Calculated properties

1. cubic BAs [F-43m], -1% biaxial strain in the (110) plane: LDA energy difference ΔE with respect to the unstrained lattice 3.249 meV per atom, half-trace of the in-plane stress tensor (compression negative) -3.882 GPa
2. CdCu2GeS2Se2 [Fmm2], -2.4% biaxial strain parallel to (001): PET-OMAD-S (machine-learned potential) energy difference ΔE with respect to the unstrained lattice 5.834 meV per atom, half-trace of the in-plane stress tensor (compression negative) -1.909 GPa
3. Be4Te3Se [Amm2], (010) biaxial strain, ε∥ = +3%, ε⊥ = 0: SCAN+rVV10 energy difference ΔE with respect to the unstrained lattice 16.45 meV per atom, half-trace of the in-plane stress tensor (compression negative) 3.760 GPa
4. ScInN2 [R-3m], +1.5% biaxial strain in the (0001) plane, other dimensions held: PET-OMAD-S (machine-learned potential) energy difference ΔE with respect to the unstrained lattice 7.473 meV per atom, half-trace of the in-plane stress tensor (compression negative) 6.532 GPa
5. CoFe2 [P-3m1], +3% biaxial strain parallel to (0001): PET-OMat-S (machine-learned potential) energy difference ΔE with respect to the unstrained lattice 23.55 meV per atom, half-trace of the in-plane stress tensor (compression negative) 10.75 GPa
6. BiSb3O8 [C2], +3% biaxial strain parallel to (001): PBEsol energy difference ΔE with respect to the unstrained lattice 15.47 meV per atom, half-trace of the in-plane stress tensor (compression negative) 6.129 GPa
7. PtSn2S3Se3 [Cm], +1% biaxial strain parallel to (001): LDA (remark: doubtful: it relaxed to a cell whose proportions differ from the given one's by over 8%) energy difference ΔE with respect to the unstrained lattice 1.517 meV per atom, half-trace of the in-plane stress tensor (compression negative) 1.108 GPa
8. chalcopyrite-type zinc silicon phosphide, uniaxial strain ε = +0.8% along [100]: r2SCAN energy difference ΔE with respect to the unstrained lattice 0.395 meV per atom, tension-positive uniaxial stress 0.883 GPa
9. Si4Ge3Sn [Cm], -3% biaxial strain parallel to (001): HSEsol energy difference ΔE with respect to the unstrained lattice 19.61 meV per atom, half-trace of the in-plane stress tensor (compression negative) -4.710 GPa
10. SnRhSr [P4/nmm], uniaxial strain ε = +3% along [110]: MACE-MPA-0 (machine-learned potential) energy difference ΔE with respect to the unstrained lattice 3.544 meV per atom, tension-positive uniaxial stress 1.381 GPa
11. Rb2TeS2 [Cmc2_1], +3% biaxial strain parallel to (001): LDA energy difference ΔE with respect to the unstrained lattice 8.228 meV per atom, half-trace of the in-plane stress tensor (compression negative) 1.420 GPa
12. BiSbAlS4Br [Cm], -2.4% biaxial strain parallel to (001): MACE-MPA-0+D3(BJ) (machine-learned potential) energy difference ΔE with respect to the unstrained lattice 7.313 meV per atom, half-trace of the in-plane stress tensor (compression negative) -2.114 GPa
13. TiSiC2 [P3m1], -3% strain along the [0001] axis, no transverse cell relaxation: PET-MAD-S 1.6 (machine-learned potential) energy difference ΔE with respect to the unstrained lattice 7.873 meV per atom, tension-positive uniaxial stress -6.956 GPa
14. Sn2GeSi [P3m1], -0.75% biaxial strain in the (11-20) plane: PET-OMAD-S (machine-learned potential) energy difference ΔE with respect to the unstrained lattice 0.861 meV per atom, half-trace of the in-plane stress tensor (compression negative) -0.672 GPa
15. HgCu2GeS2Te2 [C2], -2% biaxial strain parallel to (010): LDA energy difference ΔE with respect to the unstrained lattice 4.435 meV per atom, half-trace of the in-plane stress tensor (compression negative) -1.552 GPa
16. Nb (niobium), -2% biaxial strain parallel to (001): GFN1-xTB (tight binding) energy difference ΔE with respect to the unstrained lattice 6.020 meV per atom, half-trace of the in-plane stress tensor (compression negative) -2.640 GPa
17. powellite (calcium molybdate), -1% biaxial strain parallel to (001): LDA energy difference ΔE with respect to the unstrained lattice 1.611 meV per atom, half-trace of the in-plane stress tensor (compression negative) -2.155 GPa
18. Ta2O5 (tantalum pentoxide) [Pmmn], -3% biaxial strain parallel to (001): PBEsol energy difference ΔE with respect to the unstrained lattice 37.24 meV per atom, half-trace of the in-plane stress tensor (compression negative) -13.97 GPa
19. Ga2TeS [P63mc], +1.6% biaxial strain in the (0001) plane: r2SCAN+D4 energy difference ΔE with respect to the unstrained lattice 4.160 meV per atom, half-trace of the in-plane stress tensor (compression negative) 1.683 GPa
20. Zn7Se4S2Te [Cm], +1.8% [001]/[010] shear strain: PBEsol energy difference ΔE with respect to the unstrained lattice 0.901 meV per atom, shear component of the stress tensor 0.725 GPa
21. BiCdMgLi2Sb [Pmm2], +1.8% [001]/[100] shear strain: PET-MAD-S 1.6 (machine-learned potential) energy difference ΔE with respect to the unstrained lattice 0.766 meV per atom, shear component of the stress tensor 0.531 GPa
22. AlGaAsSb [R3m], +1.5% [11-20]/[0001] shear strain: r2SCAN energy difference ΔE with respect to the unstrained lattice 0.614 meV per atom, shear component of the stress tensor 0.505 GPa
23. AlScN2 [R-3m], +2% biaxial strain parallel to (0001): r2SCAN-L energy difference ΔE with respect to the unstrained lattice 12.71 meV per atom, half-trace of the in-plane stress tensor (compression negative) 10.69 GPa
24. GaAlIn2As2Sb2 [Pm], +3% biaxial strain parallel to (001): optB88-vdW energy difference ΔE with respect to the unstrained lattice 14.53 meV per atom, half-trace of the in-plane stress tensor (compression negative) 2.539 GPa